Computed values

At the r2SCAN level, tetragonal Nd₂Ni₂Cd [No. 127] shows a spin polarization of the current (negative for minority spin) of 0.00 %, a minimum plasma frequency over all directions of 3.22 eV, a largest principal plasma frequency of 3.82 eV, a resistivity–MFP product of 17.5 10⁻¹⁶ Ω m², a ρ × λ (best axis) of 13.4 10⁻¹⁶ Ω m² and a resistivity scaling figure of merit ρ_0 × λ (worst axis) of 20.6 10⁻¹⁶ Ω m².
At the r2SCAN level, SrCu5P3 [Cmcm] shows a spin polarization of the current (negative for minority spin) of 0.00 %, a minimum plasma frequency over all directions of 2.21 eV, a largest principal plasma frequency of 4.32 eV, a resistivity–MFP product of 19.9 10⁻¹⁶ Ω m², a ρ × λ (best axis) of 12.7 10⁻¹⁶ Ω m² and a resistivity scaling figure of merit ρ_0 × λ (worst axis) of 41.7 10⁻¹⁶ Ω m².
According to r2SCAN, trigonal Lu₂Pd₃Ga [No. 164] has a spin polarization of the current (negative for minority spin) of 0.00 %, a minimum plasma frequency over all directions of 4.91 eV, a largest principal plasma frequency of 5.53 eV, a resistivity–MFP product of 11.8 10⁻¹⁶ Ω m², a ρ × λ (best axis) of 10.6 10⁻¹⁶ Ω m² and a resistivity scaling figure of merit ρ_0 × λ (worst axis) of 12.5 10⁻¹⁶ Ω m².
At the r2SCAN level, orthorhombic BaLaNb₂O₆ [No. 65] shows a spin polarization of the current (negative for minority spin) of 0.00 %, a minimum plasma frequency over all directions of 1.26 eV, a largest principal plasma frequency of 4.95 eV, a resistivity–MFP product of 19.1 10⁻¹⁶ Ω m², a ρ × λ (best axis) of 11.3 10⁻¹⁶ Ω m² and a resistivity scaling figure of merit ρ_0 × λ (worst axis) of 111.7 10⁻¹⁶ Ω m².
At the r2SCAN level, orthorhombic Sc₂GeAs [No. 63] shows a spin polarization of the current (negative for minority spin) of 0.00 %, a minimum plasma frequency over all directions of 2.17 eV, a largest principal plasma frequency of 3.84 eV, a resistivity–MFP product of 27.9 10⁻¹⁶ Ω m², a ρ × λ (best axis) of 15.2 10⁻¹⁶ Ω m² and a resistivity scaling figure of merit ρ_0 × λ (worst axis) of 55.6 10⁻¹⁶ Ω m².
According to r²SCAN+rVV10, NdMo6Te8 [R-3] has a spin polarization of the current (negative for minority spin) of 0.00 %, an rms Fermi velocity of 1.52 10⁵ m/s, a minimum plasma frequency over all directions of 1.16 eV, a resistivity–MFP product of 51.9 10⁻¹⁶ Ω m², a ρ × λ (best axis) of 38.3 10⁻¹⁶ Ω m² and a resistivity scaling figure of merit ρ_0 × λ (worst axis) of 63.0 10⁻¹⁶ Ω m².
At the r2SCAN level, D023 hafnium trialuminide [No. 139] shows a spin polarization of the current (negative for minority spin) of 0.00 %, a minimum plasma frequency over all directions of 3.67 eV, a largest principal plasma frequency of 5.08 eV, a resistivity–MFP product of 17.8 10⁻¹⁶ Ω m², a ρ × λ (best axis) of 15.0 10⁻¹⁶ Ω m² and a resistivity scaling figure of merit ρ_0 × λ (worst axis) of 28.9 10⁻¹⁶ Ω m².
According to r2SCAN, Sc3AlN [Pm-3m] has a spin polarization of the current (negative for minority spin) of 0.00 %, a minimum plasma frequency over all directions of 3.09 eV, a largest principal plasma frequency of 3.09 eV, a resistivity–MFP product of 18.9 10⁻¹⁶ Ω m², a ρ × λ (best axis) of 18.9 10⁻¹⁶ Ω m² and a resistivity scaling figure of merit ρ_0 × λ (worst axis) of 18.9 10⁻¹⁶ Ω m².
According to r2SCAN, orthorhombic YPdAl has a spin polarization of the current (negative for minority spin) of 0.00 %, a minimum plasma frequency over all directions of 2.77 eV, a largest principal plasma frequency of 3.93 eV, a resistivity–MFP product of 19.8 10⁻¹⁶ Ω m², a ρ × λ (best axis) of 16.7 10⁻¹⁶ Ω m² and a resistivity scaling figure of merit ρ_0 × λ (worst axis) of 26.2 10⁻¹⁶ Ω m².
According to r2SCAN, Heusler Pd2ZrAl [Fm-3m] has a spin polarization of the current (negative for minority spin) of 0.00 %, a minimum plasma frequency over all directions of 4.69 eV, a largest principal plasma frequency of 4.69 eV, a resistivity–MFP product of 11.0 10⁻¹⁶ Ω m², a ρ × λ (best axis) of 11.0 10⁻¹⁶ Ω m² and a resistivity scaling figure of merit ρ_0 × λ (worst axis) of 11.0 10⁻¹⁶ Ω m².
According to r2SCAN, tetragonal HfZrPt₆ [No. 123] has a spin polarization of the current (negative for minority spin) of 0.00 %, a minimum plasma frequency over all directions of 2.20 eV, a largest principal plasma frequency of 2.21 eV, a resistivity–MFP product of 80.5 10⁻¹⁶ Ω m², a ρ × λ (best axis) of 80.4 10⁻¹⁶ Ω m² and a resistivity scaling figure of merit ρ_0 × λ (worst axis) of 80.7 10⁻¹⁶ Ω m².
According to r2SCAN, filled skutterudite BaOs₄Sb₁₂ has a spin polarization of the current (negative for minority spin) of 0.00 %, a minimum plasma frequency over all directions of 1.92 eV, a largest principal plasma frequency of 1.92 eV, a resistivity–MFP product of 35.4 10⁻¹⁶ Ω m², a ρ × λ (best axis) of 35.4 10⁻¹⁶ Ω m² and a resistivity scaling figure of merit ρ_0 × λ (worst axis) of 35.4 10⁻¹⁶ Ω m².